vacancy-compensated Y-doped ZrO$_2$ (monoclinic, P21/c) with 12.5% Y on cation sites and 3.12% vacancies on O sites, clamped to the polar phase's (001) plane at +2% biaxial strain, in its own lowest orientation, one quasi-random Zr28Y4O62 cell
functional: HSE06 on r2SCAN+rVV10 geometries
remark: not checked against measurements
theoretical bandgap (counting any defect levels): 5.06 eV

beta-N$_4$Si$_3$, As$_{\mathrm{N}}$ defect, on the N site with 3 Si neighbours at a mean 1.74 Å, net spin 1 μB at charge -1 and 0 μB at charge -2, in a metastable form at charge -2
functional: HSE
remark: one charge is never the lowest (negative U); such barriers missed their lab check, and real ones can be far lower
E$_b$,n (classical, CC diagram, q = -1 before capture): 0.15 eV
electron capture barrier from Marcus theory (initial charge state -1): 0.14 eV
Marcus barrier for hole capture in charge state -2: 1.77 eV

F absorbed interstitially just under the Si-terminated (112) surface of WSi$_2$ (tetragonal), 1.2 F atoms/nm², most stable site up to 2.15 Å deep
functional: rev-vdW-DF2
ν$_{min}$(F) (lowest of 3 modes, fixed host): 237 cm⁻¹
median of the three fluorine vibration frequencies in the rigid-lattice approximation: 312 cm⁻¹
highest of the three F normal-mode frequencies in a rigid host: 437 cm⁻¹

amorphous In-Ga-Zn oxide (In:Ga:Zn = 3:1:2), O atom (bonded to 3 In and 1 Zn; 3.83 Å from the defect) at interstitial H (charge +1; as a hydroxyl; nearest metals In at 2.6 Å, In at 2.6 Å, In at 2.7 Å, In at 3.1 Å and In at 3.3 Å)
functional: r²SCAN
remark: such values missed their lab check; a learned potential made the glass; the sign means little, as η is near 1
¹⁷O quadrupole coupling constant (C_Q): 1.34 MHz
asymmetry η$_Q$ of the quadrupole coupling tensor: 0.94

amorphous InGaZnO$_4$ with a low mass density of 4.75 g cm⁻³, O atom (bonded to 2 Ga and 1 Zn; 2.68 Å from the defect) at interstitial H (charge +1; as a hydroxyl; nearest metals Zn at 2.5 Å, Ga at 2.6 Å, Zn at 2.6 Å, In at 2.6 Å and In at 2.8 Å)
functional: r²SCAN
remark: not checked against measurements; a learned potential made the glass; without the cell's charged background, about 0.2 eV higher per unit of positive charge; with the core hole its sign may differ
initial-state chemical shift of the O 1s binding energy from its mean in the defect-free film: 0.44 eV
initial-state chemical shift of the O 1s XPS binding energy from the same atom's defect-free value: 0.27 eV

(0001)-oriented α-Al$_2$O$_3$ with a hydroxylated surface (15.3 bridging OH sites/nm²), ordered monolayer of the aminosilane C16H21NSi (O-H* + R-SiMe2(NMe2) → O-SiMe2R* + HNMe2, R = biphenyl-4-yl), 3.41 molecules per nm², 2 per cell
functional: rev-vdW-DF2
remark: this kind of calculation missed its lab check; such tilts were far too large; includes a rearrangement of the surface
average angle between the molecular tails and the surface normal: 28.5 deg

clean (111) facet of Cu, reaction HfI4 → HfI3* + I*, 0.88 nm² cell
functional: r2SCAN+rVV10
remark: not checked against measurements
reaction energy before product desorption, relative to the separated reactants: -2.74 eV

freestanding MgO thin film with (110) surfaces and 10 cation layers derived from the Fm-3m rocksalt structure, 2×2 cell, with 2 × (O added as a peroxide) on each face per 50 Å² cell
functional: one-shot HSE06 on r2SCAN+rVV10 orbitals and geometries
remark: not checked against measurements; the k-mesh can miss a band edge
energy from the valence band maximum to the vacuum level (average of both surfaces): 6.56 eV
electron affinity averaged over both surfaces: 1.88 eV
theoretical bandgap (counting any surface states): 4.68 eV